Within TM, intermetallic KAu3Sn3 in Pmmn, #59 is found to have a DOS within ~0.4 eV of EF of 0.340 states/eV per atom. The neutral point defect V_Ti (next to 2 Al, 2 Mo and 8 Ti) in intermetallic Ti4MoAl3 in Cm, #8 (32-atom host supercell, chemical potentials taken from the elemental phases) was studied in HSE06 (remark: doubtful: it includes the strain energy of another functional's geometry), where its E_f equals 2.8 eV. Within HSE06, the neutral point defect V_Te (site 1 of 2) in Pb8S3SeTe4 in R-3m, #166 (supercell size: 32 atoms) is found to have a computed widest band gap in the vicinity of the Fermi level of 0.366 eV and a computed gap between the highest occupied and lowest unoccupied levels of 0.366 eV. Within HSE06, CdZnS2 (cadmium zinc sulfide) in Pmc21, #26 is found to have a formation energy per atom of -0.9 eV per atom. intermetallic CoMg4Zn4 in P-6, #174 was studied in PET-OMat-S (machine-learned potential), where its formation energy per atom equals 0.0 eV per atom. TiCr2O6 in P-31m was studied in LDA, where its magnetization M equals 0.4 Bohr magnetons per atom. The neutral point defect Se_Ga (site 4 of 4) in Ga4Se3S in C2/m, #12 (supercell size: 32 atoms) was studied in r2SCAN+D3(BJ), where its computed widest band gap in the vicinity of the Fermi level equals 0.748 eV and its computed gap between the highest occupied and lowest unoccupied levels equals 0.447 eV. Within r2SCAN+SOC, the neutral point defect V_Ti (site 2 of 2) in Ti4GeC2P in P-6m2, #187 (supercell size: 32 atoms) is found to have a DOS within ~0.4 eV of EF of 0.418 states/eV per atom. Within r2SCAN, the point defect Te_Se in Cd6S5Se in P2/m, #10 (substituted fraction x = 1/4) is found to have a length of lattice vector a of 6.756 Å, a lattice parameter b of 3.899 Å, a lattice constant c of 9.548 Å, a mean dopant-site bond length (CN = 6) of 2.901 Å and a ΔV/V (per-atom volumes) of 1.114 %. Within PBEsol, an intermetallic Mg2PdGa3(10-10) slab in P63/mmc, #194 (9.0 Å thick film) is found to have a work function of 3.9 eV. The point defect La_Ca in CaC6 (calcium carbide) in P63/mmc, #194 (substituted fraction x = 1/8) was studied in optB86b-vdW, where its DOS within ~0.4 eV of EF equals 0.213 states/eV per atom. Ag substituting for Be in zinc blende beryllium selenide in No. 216 (1 in 27) was studied in PBEsol (remark: doubtful), where its net magnetic moment of the simulation cell (spin only) equals 0.240 μ_B and its largest atomic spin magnetic moment equals 0.035 μ_B.